DFT results

Crystal, Space group, Case, Theory, Remark, Volume [Å³/atom]
IrPO4, I41md, -, rMS-RPBEl, -, 10
KTiO3, C2/m, -, MACE-MPA-0 (machine-learned potential), -, 13
PbGaAlS4, P4/nbm, -, DFT-HSE06, -, 24
CrCu3, Fm-3m, -, AM05, not the ground state, 12
Mg5ZnS2Te4, P3m1, under biaxial strain of -1.2% in the (0001) plane, DFT-r2SCAN, -, 29
Ba2SbH, P4/nmm, -, WC, -, 31
Cs2NaCdF6, Fm-3m, -, DFT-HSE06, -, 18
Ti2CuGe, P4/mmm, under biaxial strain of -1% in the (001) plane, PET-OMat-S (machine-learned potential), -, 15
ordered Hf1.5Ti0.5BiP, P3m1, -, PET-OMAD-S (machine-learned potential), -, 20
Ta2Pt, I4/mmm, -, EAM (force field), doubtful: it relaxed to a cell whose proportions differ from the given one's by over 8%, 17
MoTeS4, P2/m, -, rVV10, doubtful: it relaxed to a cell whose proportions differ from the given one's by over 8%, 23
ordered Cs0.5Rb0.5Te, Pmc21, under biaxial strain of +1% in the (001) plane, DFT-PBEsol, -, 41
ordered In0.5Ga0.5Se0.75Te0.25, Cm, -, HSE06+D3(BJ), -, 27
RbCsAg3AuP2, Cm, -, TM, -, 31
FrYO2, P63/mmc, -, r²SCAN+D3(BJ)-ATM, -, 19
TaMo4, I4/m, under biaxial strain of +3.6% in the (001) plane, EAM (force field), -, 17